Formula	Symmetry	Case	Functional	Remark	Result
Hf$_{5}$Si$_{3}$	P6$_{3}$/mcm, hexagonal	-	r2SCAN meta-GGA	-	G 96 GPa; Young's modulus (Y) 237 GPa
KNaPbCd3O6	P3112	-	r2SCAN meta-GGA	-	volume per atom 14 Å³/atom
GaInO$_{3}$	R3m, rhombohedral	temperature: 300	Boltzmann equation in PET-MAD, on a structure that the potential relaxed and DFT didn't	-	average lattice thermal conductivity at 300 K from the Boltzmann transport equation with a machine-learned potential 21.30 W m-1 K-1; lattice thermal conductivity along the most conductive direction at 300 K from the Boltzmann transport equation with a machine-learned potential 21.99 W m-1 K-1; lattice thermal conductivity along the least conductive direction at 300 K (BTE, machine-learned potential) 19.92 W m-1 K-1; ratio of maximum to minimum directional lattice thermal conductivity at 300 K from the Boltzmann transport equation with a machine learning interatomic potential 1.10; average isotopically pure lattice thermal conductivity at 300 K (BTE, machine-learning potential) 21.42 W m-1 K-1; mean frequency-normalised phonon linewidth at 300 K from MLIP-based Boltzmann transport 1.44 %
C2CoTb	Amm2	-	r2SCAN meta-GGA	-	r2SCAN resistivity of a square wire of width 8 nm at 300 K 73.3 micro-ohm cm
C$_{2}$MgSi$_{2}$	P$\bar{6}$m2, hexagonal	-	r2SCAN meta-GGA	-	theoretical band-gap energy 0.5 eV
xenotime-type neodymium orthophosphate	-	-	the Bethe-Salpeter equation (on r2SCAN's bands)	-	S$_{1}$ exciton binding energy (BSE) 1.147 eV; energy of the first bright exciton relative to the lowest singlet exciton 180 meV; E(first non-dark singlet) − E(S$_{1}$) 180 meV; total oscillator strength per unit volume of the lowest-energy bright exciton 4.91 per nm³; first bright exciton's oscillator strength in its most strongly absorbed polarisation 7.4 per nm³; singlet–triplet energy gap ΔE$_{ST}$ 135.3 meV
S$_{2}$TlY	R$\bar{3}$m, rhombohedral	carriers: both	full matrix elements in PBEsol, on HSE06's bands	-	full-matrix-element electron mobility 16 cm²/Vs; hole mobility μ$_{h}$ (full matrix elements) 88 cm²/Vs
molybdenum ditelluride	P6$_{3}$/mmc, hexagonal	temperature: 600, bands: hse06, doping: 19	r2SCAN's bands fitted to HSE06's (with spin-orbit coupling)	-	E$_{g}$ used (HSE06+SOC, < 0 for band overlap) 0.86 eV
CoSbTh	F$\bar{4}$3m, cubic	temperature: 900, bands: hse06, carriers: holes, doping: 19	perturbation theory (r2SCAN)	-	electronic dielectric constant supplied to AMSET 21.3
Bi$_{2}$Cu$_{3}$O$_{7}$Pd	P2/m, monoclinic	-	r2SCAN meta-GGA	-	E$_{form}$ -0.9 eV atom⁻¹
Bi$_{12}$GeO$_{20}$	I$\bar{4}$, tetragonal	(100) surface plane	r2SCAN meta-GGA	perhaps lowered by a distortion	surface energy γ 0.5 J/m^2
Hf$_{3}$N$_{5}$Y	Cmcm, orthorhombic	temperature: 300	Boltzmann equation in the hybrid HSE06	-	average lattice thermal conductivity at 300 K (HSE06) 14.35 W m-1 K-1; smallest eigenvalue of κ$_{lat}$ (HSE06, phonon BTE, T = 300 K) 7.83 W m-1 K-1; κ$_{ph}$ anisotropy ratio (max/min, 300 K, HSE06-BTE) 2.84; mean fractional phonon linewidth ⟨Γ/ω⟩ at T = 300 K from HSE06 1.3 %; relative coherence contribution to the lattice thermal conductivity at 300 K (BTE, HSE06) 2.73 %
GeO$_{5}$Rh$_{2}$	P$\bar{1}$, triclinic	-	HSE06 hybrid DFT	-	theoretical direct gap E$_{g}$^dir 2.57 eV; theoretical SOC-corrected band gap 2.48 eV; D$_{calc}$ 6.76 g/cc; decomposition energy (negative if stable) 33 meV atom⁻¹
Na$_{3}$S$_{3}$SbSe	R3c, rhombohedral	-	r2SCAN+rVV10	-	volume per atom 24 Å³/atom
MoTc$_{7}$Zr$_{4}$	P$\bar{3}$m1, trigonal	spin-orbit: if heavy	linear response in r2SCAN	-	λ$_{ep}$ (r2SCAN, with any SOC correction) 1.36
Au2CuTaTe4	P31	-	r2SCAN meta-GGA	-	net magnetic moment μ 0.0 μB/atom